Simulation summary

Crystal & Space group & Case & Method & Remark & Result \\
\hline
Pd$_6$GeSi$_2$ & #189 & (0001)-plane biaxial strain: +2% & PBEsol & doubtful & energy relative to the unstrained cell 3.684 meV/atom \\
Ni$_2$ErSi$_2$ & #139 & (100)-plane biaxial strain: +3% & CHGNet 0.3.0 (machine-learned potential) & - & energy relative to the unstrained cell 10.82 meV/atom; mean in-plane stress, positive in tension 3.703 GPa \\
Sc2GeSiO7 & Cm & -0.8% biaxial strain in the (001) plane & LDA & doubtful: it includes the strain energy of another functional's geometry & energy relative to the unstrained cell -0.832 meV/atom \\
AgLiTaNbO6 & R3 & +2% uniaxial strain along [0001] & MACE-MPA-0 (machine-learned potential) & - & energy relative to the unstrained cell 2.197 meV/atom; uniaxial stress, positive in tension 2.963 GPa \\
TaMo3S6Se2 & Imm2 & +2% uniaxial strain along [100] & PBE+D3(BJ) & - & energy relative to the unstrained cell 4.243 meV/atom; uniaxial stress, positive in tension 3.668 GPa \\
Sn$_2$GeSi$_7$ & #160 & (0001)-plane biaxial strain: +1.5% & GFN1-xTB (tight binding) & - & energy relative to the unstrained cell 3.734 meV/atom; mean in-plane stress, positive in tension 1.743 GPa \\
InN & F-43m & -2% biaxial strain in the (001) plane & PET-OMat-S (machine-learned potential) & - & energy relative to the unstrained cell 6.030 meV/atom; mean in-plane stress, positive in tension -3.051 GPa \\
AlGa$_2$As$_3$ & #44 & +1.6% biaxial strain parallel to (001), zero out-of-plane strain & PBEsol & - & energy relative to the unstrained cell 5.627 meV/atom; mean in-plane stress, positive in tension 2.407 GPa \\
SnSiGe$_2$O$_8$ & #10 & strained +1.12% in shear between [001] and [010] & rigid-ion Morse (force field) & - & energy relative to the unstrained cell 0.530 meV/atom; shear stress 1.557 GPa \\
beta-quartz SiO$_2$ & - & -3.6% biaxial strain parallel to (11-20), zero out-of-plane strain & SevenNet-l3i5+D3(BJ) (machine-learned potential) & - & energy relative to the unstrained cell 35.85 meV/atom; mean in-plane stress, positive in tension -12.11 GPa \\
KCd4P3 & R-3m & +3% biaxial strain in the (0001) plane, other dimensions held & PBEsol+D3(BJ) & - & energy relative to the unstrained cell 17.67 meV/atom; mean in-plane stress, positive in tension 3.819 GPa \\
PdCoGe$_2$ & #4 & (001)-plane biaxial strain: -3% & SevenNet-l3i5 (machine-learned potential) & - & energy relative to the unstrained cell 5.885 meV/atom; mean in-plane stress, positive in tension -2.404 GPa \\
Ta$_2$O$_5$ & #59 & (001)-plane biaxial strain: -1% & PBE & - & energy relative to the unstrained cell 4.453 meV/atom; mean in-plane stress, positive in tension -4.807 GPa \\
GeSb$_2$Se$_2$Te$_2$ & #166 & (0001)-plane biaxial strain: -3% & PET-OMat-S (machine-learned potential) & - & energy relative to the unstrained cell 12.27 meV/atom; mean in-plane stress, positive in tension -1.947 GPa \\
MoTe$_2$ & - & atomically thin sheet, in-plane strain: +2%, biaxial & PET-OMat-S (machine-learned potential) & - & energy relative to the unstrained cell 9.216 meV/atom; mean in-plane stress, positive in tension 1.931 N/m \\
Ba$_2$PCl & #166 & +1.6% [11-20] uniaxial strain, lateral dimensions fixed & revPBE+D3(BJ) & - & energy relative to the unstrained cell 1.529 meV/atom; uniaxial stress, positive in tension 0.861 GPa \\